DFT (r2SCAN) run on IrNb, (101)-cut slab, around 9 Å in thickness finished: WF = 4.62 eV
PET-OMat-S (machine-learned potential) run on tetragonal CrIr₂Zn (space group P4/mmm) finished: wavenumber of the lowest-lying optical phonon at the Brillouin zone centre (negative if imaginary) = 94.64 cm⁻¹
DFT (r2SCAN) run on triclinic ordered GeS₀.₄Se₀.₂Te₀.₄ (space group P1), neutral V_Ge (site 4 of 5), 50-atom cell, chemical potentials of the pure elements (remark: doubtful: it includes the strain energy of another functional's geometry) finished: formation energy = -0.68 eV
hybrid DFT (HSE06) run on monoclinic FHfS₂Tl (010) surface (space group P2₁/m), 5.5 Å thin film finished: calculated E_g = 1.98 eV
DFT (r2SCAN) run on chalcopyrite silver thioaluminate finished: bulk elastic modulus = 71 GPa
MACE-MPA-0 (machine-learned potential) run on rhombohedral InSbTe₂ (space group R-3m) finished: cell volume per atom = 33.6 Å^3/atom
vdW-DF-cx run on tetragonal Al₅Rh₄Ru (101) surface (space group P4/mmm), 11.7 Å thin film (remark: doubtful: it includes the strain energy of another functional's geometry) finished: specific surface energy = 3.13 J m⁻²
hybrid DFT (HSE06) run on tetragonal Pd₂ScTi (110) surface (space group P4/mmm), 6.7 Å thin film finished: calculated E_g = 0.00 eV
AM05 run on ScAgSe2 (space group P-421m), S substituting for Se, 1 in 16 finished: calculated width of the largest electronic gap close to E_F = 0.551 eV, calculated electronic gap between occupied and empty levels = 0.551 eV
DFT (PBEsol) run on ZrRuPdGa (space group I-4m2) (remark: without LO-TO splitting) finished: top zone-centre optical mode = 222 cm⁻¹
r2SCAN+D3(BJ) run on Ta2CrS5Se (space group Cm), P substituting for Se, 1 in 4 finished: electronic density of states near the Fermi level (within about 0.4 eV) = 0.272 states/eV per atom, spin polarization P close to the Fermi level = -89.72 %, net spin magnetisation per cell = 9 μB, highest spin magnetic moment among all atomic sites = 2.452 μB
optB88-vdW run on VPd2NiGe2 (space group P-4m2), (001) surface, 19.9 Å film finished: WF = 4.74 eV
EAM (force field) run on rhombohedral Co₂Ni₂Pt₃ (space group R3m) finished: G_VRH = 61.67 GPa, polycrystalline Young's modulus (Hill) = 167.8 GPa, single-crystal elastic constant C11 = 298.1 GPa, single-crystal elastic constant C12 = 163.7 GPa, single-crystal elastic constant C13 = 144.2 GPa, single-crystal elastic constant C33 = 305.7 GPa
r2SCAN+SOC run on rhombohedral InScSe₂ (11-20) surface (space group R3m), 5.7 Å thin film finished: electron affinity (EA) = 3.77 eV
PBEsol+DMFT run on tetragonal Co₂Fe₃ (space group I4/mmm) finished: maximum dynamically screened moment of a d shell in the paramagnetic state = 2.270 μB, largest instantaneous d-shell moment m_inst = 2.590 μB
hybrid DFT (HSE06) run on rhombohedral ordered Nb₃Mo₃PbSi₀.₅Ge₀.₅ (space group R3) finished: cell volume per atom = 16.7 Å^3/atom